Task: estimate the r²SCAN+rVV10 result for a zero-bias junction of FE Hf₀.₅Zr₀.₅O₂(001) (Pca2_1) with N-terminated NbN(111) on both sides (NaCl-type NbN strained onto a cation-ordered film of 8 cation planes, sharp-interface monodomain model, polarization relative to the cubic CaF₂-type structure) (remark: this method missed its lab check; an electrode reconstructed; includes any change in the interface's bonding).
Answer: electron barrier with polarization pointing away from the electrode minus that with it pointing toward the electrode -1.79 eV and eff. screening length -0.104 Å

Task: estimate the result of a mean-field microkinetic model on rev-vdW-DF2 (worse than guessing on published processes) for thermal ALD of NiAl on Al-terminated NiAl(100) from NiCl2, then Al(CH3)3 (doses: 10 Pa for 2 s then 100 Pa for 10 s, with 5 s purges) (remark: this model missed its lab check; growth may be false or begin too cold, as the functionals may put it too far downhill; growth from the precursor alone may be false; saturation is unsure, as dense layers rebuild the surface; by-products leave only because the model's crowding weakens their binding; unlimited, CVD-like growth from an endless supply of gas, with solid C favoured).
Answer: net Al atom uptake per ALD cycle at 400 °C 2.0 atoms/nm² and net Ni atom uptake per ALD cycle at 400 °C 2.0 atoms/nm²

Q: What does LAK on r²SCAN geometries give for an O atom (neighbours Ga at 1.83 Å (which has 4 O), Ga at 1.85 Å (4 O), In at 2.09 Å (6 O); 3.5 Å from the defect) at an O vacancy (charge +2; the missing O was bonded to 1 In and 2 Ga; nearest metals In at 2.4 Å, Ga at 2.5 Å, Ga at 2.6 Å, Ga at 2.8 Å and Ga at 3.2 Å) in amorphous In-Ga-O with In:Ga = 1:2 (remark: such values missed their lab check; a learned potential made the glass; includes a lasting rearrangement of the glass)?
A: The ¹⁷O NMR quadrupolar coupling parameter C_Q is 4.83 MHz and the quadrupolar asymmetry parameter ηQ is 0.25.

Q: What does RPBE on r²SCAN geometries give for vacancy-mediated potassium diffusion in hafnium diboride in P6/mmm (substitutional on the Hf site, paired with V_Hf) (remark: not checked against measurements; may not be converged with the cell's size)?
A: The vacancy–solute binding energy, positive for attraction is -0.48 eV.